When SrPtSb [P-6m2] (+0.75% biaxial strain in the (0001) plane) is calculated with PET-OMat-S (machine-learned potential) (remark: without LO-TO splitting), the highest-frequency Γ mode without LO–TO splitting is 167 cm-1.